Computed values

DFT-PBEsol predicts that polar orthorhombic (Pca21) ZrO$_2$ with Ga on 6.25% of the cation sites and F on 3.12% of the anion sites (σ = 0, Zr$_{30}$Ga$_2$O$_{62}$F$_2$ SQS (one configuration), monodomain, direction 1 = longest axis, direction 3 = +P defined from the fluorite structure) (remark: not checked against measurements) has an elastic constant C$_{11}$ of 320 GPa, an elastic constant C$_{22}$ of 360 GPa, an elastic constant C$_{33}$ of 367 GPa, an elastic constant C$_{23}$ of 124 GPa, an elastic constant C$_{13}$ of 100 GPa and an elastic constant C$_{12}$ of 122 GPa.
r2SCAN+rVV10 predicts that the reaction O-H* + MoO2Cl2 → O-MoO2Cl* + HCl (first ligand exchange) on anatase TiO$_2$(001) with a terminal hydroxyl coverage of 4.7 OH/nm² (surface supercell of 1.28 nm²) (remark: not checked against measurements) has a reaction energy ΔE, separated reactants → separated products of -0.12 eV, an overall reaction energy at the best site found, separated reactants to separated products of -0.60 eV, a ΔE$_{rxn}$ from the separated reactants to the adsorbed products, prior to desorption of -0.61 eV and a desorption energy of the gas-phase product of 0.50 eV.